{"formula": "ordered Rb₀.₅Li₀.₅LuO₂", "sg": "Cmcm", "xc": "r2SCAN+SOC", "VB spin splitting [meV]": 0.00, "spin-splitting parameter α of the valence band [eV Å]": 0.00, "conduction-band spin splitting [meV]": 0.00, "CB spin-splitting coefficient α [eV Å]": 0.00}
{"formula": "GaLaSe₂", "sg": "Pm", "xc": "r2SCAN+SOC", "VB spin splitting [meV]": 7, "spin-splitting parameter α of the valence band [eV Å]": 0.23, "conduction-band spin splitting [meV]": 7}
{"formula": "Be₂BO₃F", "sg": "R-3c", "xc": "r2SCAN+SOC", "VB spin splitting [meV]": 0.00, "spin-splitting parameter α of the valence band [eV Å]": 0.00, "conduction-band spin splitting [meV]": 0.00, "CB spin-splitting coefficient α [eV Å]": 0.00}
{"formula": "Ga2Al4O9", "sg": "P-3c1", "xc": "r2SCAN+SOC", "VB spin splitting [meV]": 0.00, "spin-splitting parameter α of the valence band [eV Å]": 0.00, "conduction-band spin splitting [meV]": 0.00, "CB spin-splitting coefficient α [eV Å]": 0.00}
{"formula": "K2TiI2Br4", "sg": "C2/m", "xc": "r2SCAN+SOC", "VB spin splitting [meV]": 0.00, "spin-splitting parameter α of the valence band [eV Å]": 0.00, "conduction-band spin splitting [meV]": 0.00, "CB spin-splitting coefficient α [eV Å]": 0.00}
{"formula": "YLaSb₂O₈", "sg": "I-4", "xc": "r2SCAN+SOC", "VB spin splitting [meV]": 31, "conduction-band spin splitting [meV]": 0.00}
{"formula": "Ga₂BiSe₄", "sg": "P4/nnc", "xc": "r2SCAN+SOC", "VB spin splitting [meV]": 0.00, "spin-splitting parameter α of the valence band [eV Å]": 0.00, "conduction-band spin splitting [meV]": 0.00, "CB spin-splitting coefficient α [eV Å]": 0.00}
{"formula": "CePbLi₂Br₈", "sg": "P-1", "xc": "r2SCAN+SOC", "VB spin splitting [meV]": 0.00, "spin-splitting parameter α of the valence band [eV Å]": 0.00, "conduction-band spin splitting [meV]": 0.00, "CB spin-splitting coefficient α [eV Å]": 0.00}
{"formula": "ZrSr₇Si₆O₂₁", "sg": "R-3", "xc": "r2SCAN+SOC", "VB spin splitting [meV]": 0.00, "spin-splitting parameter α of the valence band [eV Å]": 0.00, "conduction-band spin splitting [meV]": 0.00, "CB spin-splitting coefficient α [eV Å]": 0.00}
{"formula": "cubic CsSnBr3", "sg": "Pm-3m", "xc": "r2SCAN+SOC", "VB spin splitting [meV]": 0.00, "spin-splitting parameter α of the valence band [eV Å]": 0.00, "conduction-band spin splitting [meV]": 0.00, "CB spin-splitting coefficient α [eV Å]": 0.00}
{"formula": "C₁₈H₁₄N₂", "sg": "P2₁", "xc": "r2SCAN+SOC", "VB spin splitting [meV]": 0.00, "conduction-band spin splitting [meV]": 0.00}
{"formula": "HfY₂O₅", "sg": "Pnma", "xc": "r2SCAN+SOC", "VB spin splitting [meV]": 0.00, "spin-splitting parameter α of the valence band [eV Å]": 0.00, "conduction-band spin splitting [meV]": 0.00, "CB spin-splitting coefficient α [eV Å]": 0.00}
{"formula": "C₂₂H₂₆O₄", "sg": "P-1", "xc": "r2SCAN+SOC", "VB spin splitting [meV]": 0.00, "spin-splitting parameter α of the valence band [eV Å]": 0.00, "conduction-band spin splitting [meV]": 0.00, "CB spin-splitting coefficient α [eV Å]": 0.00}
{"formula": "SnIn₂SrBr₆", "sg": "R3", "xc": "r2SCAN+SOC", "VB spin splitting [meV]": 10, "spin-splitting parameter α of the valence band [eV Å]": 0.11, "conduction-band spin splitting [meV]": 0.00, "CB spin-splitting coefficient α [eV Å]": 0.08}
{"formula": "BiRaBS₄", "sg": "C2/m", "xc": "r2SCAN+SOC", "VB spin splitting [meV]": 0.00, "spin-splitting parameter α of the valence band [eV Å]": 0.00, "conduction-band spin splitting [meV]": 0.00, "CB spin-splitting coefficient α [eV Å]": 0.00}
{"formula": "C₇H₃Li₂NO₄", "sg": "C2/c", "xc": "r2SCAN+SOC", "VB spin splitting [meV]": 0.00, "spin-splitting parameter α of the valence band [eV Å]": 0.00, "conduction-band spin splitting [meV]": 0.00, "CB spin-splitting coefficient α [eV Å]": 0.00}
{"formula": "C₁₈H₂₀CdN₆O₈", "sg": "P-1", "xc": "r2SCAN+SOC", "VB spin splitting [meV]": 0.00, "spin-splitting parameter α of the valence band [eV Å]": 0.00, "conduction-band spin splitting [meV]": 0.00, "CB spin-splitting coefficient α [eV Å]": 0.00}
{"formula": "C₆H₈BaN₆O₈", "sg": "P-1", "xc": "r2SCAN+SOC", "VB spin splitting [meV]": 0.00, "spin-splitting parameter α of the valence band [eV Å]": 0.00, "conduction-band spin splitting [meV]": 0.00, "CB spin-splitting coefficient α [eV Å]": 0.00}
{"formula": "Rb2BiHBr6", "sg": "Cm", "xc": "r2SCAN+SOC", "VB spin splitting [meV]": 20, "conduction-band spin splitting [meV]": 59, "CB spin-splitting coefficient α [eV Å]": 0.42}
{"formula": "Be2ZnH6", "sg": "Ibam", "xc": "r2SCAN+SOC", "VB spin splitting [meV]": 0.00, "spin-splitting parameter α of the valence band [eV Å]": 0.00, "conduction-band spin splitting [meV]": 0.00, "CB spin-splitting coefficient α [eV Å]": 0.00}
{"formula": "ZnH4C4O4", "sg": "C2/c", "xc": "r2SCAN+SOC", "VB spin splitting [meV]": 0.00, "spin-splitting parameter α of the valence band [eV Å]": 0.00, "conduction-band spin splitting [meV]": 0.00, "CB spin-splitting coefficient α [eV Å]": 0.00}
{"formula": "C₁₀H₁₇O₂PS", "sg": "C2", "xc": "r2SCAN+SOC", "VB spin splitting [meV]": 6, "conduction-band spin splitting [meV]": 0.00}
{"formula": "La₅Si₃N₉", "sg": "Cmce", "xc": "r2SCAN+SOC", "VB spin splitting [meV]": 0.00, "spin-splitting parameter α of the valence band [eV Å]": 0.00, "conduction-band spin splitting [meV]": 0.00, "CB spin-splitting coefficient α [eV Å]": 0.00}
{"formula": "Tl2ThSe3", "sg": "C2/m", "xc": "r2SCAN+SOC", "VB spin splitting [meV]": 0.00, "spin-splitting parameter α of the valence band [eV Å]": 0.00, "conduction-band spin splitting [meV]": 0.00, "CB spin-splitting coefficient α [eV Å]": 0.00}
{"formula": "C₁₅H₁₅N₅O₄", "sg": "P-1", "xc": "r2SCAN+SOC", "VB spin splitting [meV]": 0.00, "spin-splitting parameter α of the valence band [eV Å]": 0.00, "conduction-band spin splitting [meV]": 0.00, "CB spin-splitting coefficient α [eV Å]": 0.00}
{"formula": "W₂CuBiO₈", "sg": "P-1", "xc": "r2SCAN+SOC", "VB spin splitting [meV]": 0.00, "spin-splitting parameter α of the valence band [eV Å]": 0.00, "conduction-band spin splitting [meV]": 0.00, "CB spin-splitting coefficient α [eV Å]": 0.00}
{"formula": "InNaCs₂I₄", "sg": "P2/m", "xc": "r2SCAN+SOC", "VB spin splitting [meV]": 0.00, "spin-splitting parameter α of the valence band [eV Å]": 0.00, "conduction-band spin splitting [meV]": 0.00, "CB spin-splitting coefficient α [eV Å]": 0.00}
{"formula": "Ni2Sc2O7", "sg": "Fd-3m", "xc": "r2SCAN+SOC", "VB spin splitting [meV]": 0.00, "spin-splitting parameter α of the valence band [eV Å]": 0.00, "conduction-band spin splitting [meV]": 0.00, "CB spin-splitting coefficient α [eV Å]": 0.00}
{"formula": "CuCsH₂F₈", "sg": "C2/m", "xc": "r2SCAN+SOC", "VB spin splitting [meV]": 0.00, "spin-splitting parameter α of the valence band [eV Å]": 0.00, "conduction-band spin splitting [meV]": 0.00, "CB spin-splitting coefficient α [eV Å]": 0.00}
{"formula": "NpTl₃K₂S₆", "sg": "C2/m", "xc": "r2SCAN+SOC", "VB spin splitting [meV]": 0.00, "spin-splitting parameter α of the valence band [eV Å]": 0.00, "conduction-band spin splitting [meV]": 0.00, "CB spin-splitting coefficient α [eV Å]": 0.00}
{"formula": "IrBiCl₆", "sg": "C2", "xc": "r2SCAN+SOC", "VB spin splitting [meV]": 360, "conduction-band spin splitting [meV]": 130}
{"formula": "BiAg₅F₈", "sg": "I-4", "xc": "r2SCAN+SOC", "VB spin splitting [meV]": 13, "conduction-band spin splitting [meV]": 0.00}